Computed values

Formula, Space group, Case, Functional, Remark, Result
alpha-Al2O3, -, "Tc_Al defect, charge +2, spin 1, about C1 symmetry, nucleus: Al with 6 O at 1.81 to 2.04 Å, 2.89 Å from the atom with the most spin", DD-PBE0 on HSE06 geometries, -, quadrupole coupling eQVzz/h of ²⁷Al -3.42 MHz; net spin on the atom (in its Voronoi cell) 0.003 electrons
wurtzite AlN, P6_3mc, "V_Al–B_Al center, charge -1, spin 1, about C1 symmetry, nucleus: Al with 4 N at 1.87 to 1.93 Å, 4.55 Å from the atom with the most spin", HSE06, -, quadrupole coupling eQVzz/h of ²⁷Al 6.07 MHz; field-gradient asymmetry η 0.18; net spin on the atom (in its Voronoi cell) -0.003 electrons; net s spin on the atom (in its PAW sphere) -0.003 electrons; net p spin on the atom (in its PAW sphere) -0.006 electrons; net d spin on the atom (in its PAW sphere) 0.003 electrons
monoclinic ZrO2, P2_1/c, "H_i–Al_Zr center, charge +1, spin 1/2, about C1 symmetry, nucleus: Al with 6 O at 1.88 to 2.17 Å, part of the defect, 2.95 Å from the atom with the most spin", DD-PBE0 on HSE06 geometries, "a lower, rearranged state exists", quadrupole coupling eQVzz/h of ²⁷Al 6.90 MHz; net spin on the atom (in its Voronoi cell) -0.003 electrons